Calculated properties

| Crystal | Symmetry | Theory | Result |
|---|---|---|---|
| Ta₄NiGe | P4/mcc, no. 124 | DFT (r2SCAN) | tantalum 5d density of states at the Fermi energy per eV per tantalum atom 0.78; nickel 3d density of states at the Fermi energy per eV per nickel atom 0.45; germanium 4s density of states at the Fermi energy per eV per germanium atom 0.010; germanium 4p density of states at the Fermi energy per eV per germanium atom 0.034 |
| BiPS₄ | Ibca, no. 73 | r²SCAN + SOC | r2SCAN Eg w/ SOC 1.41 eV |
| PdAg₃ | Pm3̄m, no. 221 | DFT (r2SCAN) | average atomic basin volume of palladium from Bader analysis 17.3 Å3; average atomic basin volume of silver from Bader analysis 16.4 Å3 |
| Mg₄TiN₄ | P1̄, no. 2 | DFT (r2SCAN) | main component Vzz of the EFG tensor at Ti -5.54 ×10²¹ V/m²; asymmetry parameter η of the Ti EFG tensor 0.31; magnitude of the Ti quadrupole coupling constant 33.1 MHz; Ti NQR frequency ν_NQR (highest line) 7.02 MHz |
| Co6AlGe | P4/mmm | DFT (r2SCAN) | magnetic moment per atom 1.2 Bohr magnetons per atom |
| TiRhSn | Cm | DFT (r2SCAN) | effective mass of electrons 3.20 m₀ |
| K₃Cd₂PdF₉ | P3̄m1, no. 164 | DFT (r2SCAN) | formation enthalpy -2.5 eV/atom |
| TiOI | Pmmn, no. 59 | r²SCAN+U+rVV10 | effective mass of electrons 1.30 m₀ |
| AgWO₄ | P2/c, no. 13 | hybrid DFT (HSE06) | max abs(m) in Ag atomic spheres 0.52 Bohr magnetons; max abs(m) in O atomic spheres 0.10 Bohr magnetons |
| HgRuCl₆ | C2/m, no. 12 | r²SCAN+rVV10 | distance between the nearest ruthenium and chlorine atoms 2.27 Å; distance between the nearest mercury and chlorine atoms 2.59 Å |
| KScHBP₂O₉ | P1̄, no. 2 | DFT (r2SCAN) | distance between the nearest hydrogen and oxygen atoms 0.97 Å; distance between the nearest boron and oxygen atoms 1.45 Å; distance between the nearest phosphorus and oxygen atoms 1.51 Å; distance between the nearest scandium and oxygen atoms 2.06 Å; distance between the nearest potassium and oxygen atoms 2.82 Å |
| SrCuSn3 | Cmcm | DFT (r2SCAN) | 3d orbital population per Cu atom (occupied states) 9.8; band center ε_3d − EF of occupied Cu states -3.62 eV; 5s orbital population per Sn atom (occupied states) 1.5; band center ε_5s − EF of occupied Sn states -7.55 eV; 5p orbital population per Sn atom (occupied states) 3.0; band center ε_5p − EF of occupied Sn states -2.83 eV |
| KNiP3O9 | R3 | r²SCAN+U | G 36.3 GPa; elastic modulus (E) 84.0 GPa; Poisson's ratio 0.16; mass per unit volume 2.70 g/cm³; bulk modulus B 40.6 GPa; universal anisotropy index A^U 0.19 |
| HfCo₄Ir | F4̄3m, no. 216 | DFT (r2SCAN) | N(EF) with SOC 0.81 per eV per atom; cohesive energy per atom with spin-orbit coupling (SOC) 5.44 eV/atom |
| TbTmSi₂O₇ | C2, no. 5 | DFT (r2SCAN) | distance between the nearest silicon and oxygen atoms 1.62 Å; distance between the nearest thulium and oxygen atoms 2.21 Å; distance between the nearest terbium and oxygen atoms 2.25 Å |
| Bi₂MnF₈ | C2/m, no. 12 | r²SCAN+U | energy separation to the next valence band of the same spin 0.26 eV |